At the PBEsol level, a (1 0 0)-oriented Cs₂MnF₂Cl₄ surface (No. 139) (t_film = 3.4 Å) shows a conduction band minimum below the vacuum level of 4.75 eV.

At the r²SCAN level, a (0 1 0)-oriented Bi₂Te₂Se surface (No. 11) (t_film = 8.7 Å) (remark: doubtful: the cells may differ in a second way, such as a distortion that only some of them made, so their differences needn't come from the stated change) shows a conduction band minimum below the vacuum level of 4.69 eV.

According to optB86b-vdW, a (101̄0)-oriented YAgSe₂ surface (No. 164) (t_film = 13.9 Å) has a conduction band minimum below the vacuum level of 4.31 eV.

At the HSE06 level, a (0 0 1)-oriented Sr₂CuP₂O₈ surface (No. 12) (t_film = 6.3 Å) (remark: not the ground state) shows a conduction band minimum below the vacuum level of 3.47 eV.

According to r²SCAN, the (100) surface of InPS2Se2 (C2) (5.9 Å film) has a conduction band minimum below the vacuum level of 4.47 eV.

According to r²SCAN, a (0 1 0)-oriented Ti₂HgBr₄ surface (No. 12) (t_film = 3.4 Å) has a conduction band minimum below the vacuum level of 3.34 eV.

According to HSE06, a (0 0 1)-oriented IrPTe surface (No. 61) (t_film = 18.3 Å) has a conduction band minimum below the vacuum level of 4.09 eV.

At the HISS+SOC level, a (1 0 0)-oriented PbB₂Se₄ surface (No. 97) (t_film = 3.7 Å) shows a conduction band minimum below the vacuum level of 4.71 eV.

At the PBEsol level, an ultrathin sheet of NpSeO₅ shows a conduction band minimum below the vacuum level of 5.55 eV.

According to LDA, an ultrathin sheet of PbClI (No. 156) (4-layer) (remark: doubtful) has a conduction band minimum below the vacuum level of 4.18 eV.

At the HSE06 level, a (1 1 0)-oriented Li₂CaBr₄ surface (No. 12) (t_film = 12.1 Å) shows a conduction band minimum below the vacuum level of 2.18 eV.

At the HSEsol level, a neutral Ga-on-In antisite (next to 1 Ga, 2 Se and 1 Te) in a sheet of In2Ga4Te5Se (36-atom cell) (remark: doubtful) shows a conduction band minimum below the vacuum level of 3.52 eV.